Simulation summary

| formula | system | method | remark | atom-projected weight of C at the conduction band edge E_C [%] | CBM exchange splitting ΔE_ex (minority − majority) [eV] |
|---|---|---|---|---|---|
| AlN (space group P6_3mc) doped with 6.7×10²⁰ cm⁻³ of C replacing 1.39% of the Al atoms | neutral dopant array, unrelaxed cell (undoped r2SCAN lattice), site symmetry m, SOC off | LAK on r2SCAN geometries | not checked against measurements; another form is close in energy, and other methods may prefer it | 6.7 | 0.142 |